Crystal  Case  Method  Remark  Bromine binding energy (positive when bound, relative to the free atom) for a charge-conserving reaction at q = 0 [eV]  E_bind of Br (isolated-atom reference, positive = stable against loss of the atom), EF at the amorphous Si3N4 VBM [eV]  Binding energy with respect to atomic Br (positive = exothermic binding) at EF = EV + Eg/2 of amorphous Si3N4 [eV]  Br binding energy with EF at the conduction band edge of a-Si3N4 (free-atom reference, positive = bound) [eV]
Si dangling bond (backed by three N) with added Br near the interface of SiO2 on Si3N4  d_int = 2.0 Å (in a-Si3N4, from interface #1)  DFT-HSE06  one site in one model; the site was built around H, so may be tight; a lower structure may be missing; not checked against measurements  3.58  2.48  3.58  1.92